{"formula": "Ag2Au2SnSb", "sg": "P4mm, tetragonal", "xc": "HSE", "remark": "doubtful: the cell and its end members may not have kept one structure", "mixing enthalpy with respect to P4mm Ag4SnSb and P4mm Au4SnSb [meV per atom]": -48.95}